Computed values

Within r2SCAN with hybrid band edges, the a-TiO₁.₂₂N₀.₅₂/4H-SiC heterojunction (remark: a learned potential made the glass; this method failed a lab check: barrier for electrons) is found to have an electron barrier of -0.829 eV.
Within r2SCAN with HSE06 band edges, In₂AsP(110) covered by copper (remark: this method failed a lab check: a barrier's change between two contacts on one III–V crystal; this method failed a lab check: a barrier's change between two nitrides or other such compounds on Si or Ge) is found to have an electron barrier of -0.139 eV and a hole barrier of 0.890 eV.
beryllium telluride (001) covered by titanium aluminide was studied in r2SCAN with HSE06 band edges (remark: this method failed a lab check: a barrier's change between two contacts on one III–V crystal; this method failed a lab check: a barrier's change between two nitrides or other such compounds on Si or Ge), where its electron barrier equals 1.55 eV and its hole barrier equals 0.856 eV.
Within r2SCAN+rVV10 with HSE06 band edges, chromium(100) [Im3̄m] on top of strontium sulfide (100) [Fm3̄m] (remark: this method failed a lab check: a barrier's change between two metals on one substrate) is found to have an electron barrier of 0.531 eV and a hole barrier of 2.89 eV.
Within r2SCAN+rVV10 with HSE06 band edges, monolayer antimonene supported on titanium disulfide (remark: this method failed a lab check: a barrier's change between two contacts, against spectra) is found to have an electron barrier of 1.64 eV and a hole barrier of -0.169 eV.
Pbam Ru5Si3(010) on Fm-3m SrO(100) was studied in r2SCAN+rVV10 with HSE06 band edges (remark: this method failed a lab check: a barrier's change between two metals on one substrate), where its electron barrier equals 2.03 eV and its hole barrier equals 2.75 eV.
YGa₂(101̄1) [P6/mmm] on top of potassium tantalate (110) [Pm3̄m] was studied in r2SCAN+rVV10 with HSE06 band edges (remark: this method failed a lab check: a barrier's change between two metals on one substrate), where its electron barrier equals -0.191 eV and its hole barrier equals 3.62 eV.
Within r2SCAN+rVV10 with HSE06 band edges, AuSn(101̄0) [P6₃/mmc] on top of HZO(110) [P1̄] [baddeleyite (110)] (remark: this method failed a lab check: a barrier's change between two metals on one substrate) is found to have an electron barrier of 2.04 eV and a hole barrier of 3.33 eV.
InAlAs₂(110) covered by tungsten disilicide was studied in r2SCAN with HSE06 band edges (remark: this method failed a lab check: a barrier's change between two contacts on one III–V crystal; this method failed a lab check: a barrier's change between two nitrides or other such compounds on Si or Ge), where its electron barrier equals 0.403 eV and its hole barrier equals 0.957 eV.
P-62m Pt2Ge(10-10) on F-43m ZnS(110) was studied in r2SCAN+rVV10 with HSE06 band edges (remark: this method failed a lab check: a barrier's change between two metals on one substrate), where its electron barrier equals 1.81 eV and its hole barrier equals 1.60 eV.
aluminum(111) [Fm3̄m] on top of carbon(110) [Fd3̄m], coincidence cell 3 was studied in r2SCAN+rVV10 with HSE06 band edges (remark: this method failed a lab check: a barrier's change between two metals on one substrate), where its electron barrier equals 4.39 eV and its hole barrier equals 0.917 eV. As measured, Al on C (diamond) has a Schottky barrier for holes of 0.85 eV (hydrogen-terminated surface).
Bi(0001) on Mg2SiO4(100) (olivine structure) was studied in r2SCAN+rVV10 with HSE06 band edges, where its electron barrier equals 4.11 eV.